1. gallium nitride (GaN), Mn_Ga–V_N complex, charge 0, spin 5/2, about Cs symmetry, nucleus: Ga with 4 N at 1.91 to 1.96 Å, 3.19 Å from the atom with the most spin, mean of 2 alike: HSE (remark: the isotropic part lacks core polarization) principal value of A(⁶⁹Ga) closest to zero 7.38 MHz, intermediate-magnitude principal value of the ⁶⁹Ga hyperfine tensor 8.15 MHz, gallium-69 hyperfine parameter along the principal axis of strongest coupling 9.76 MHz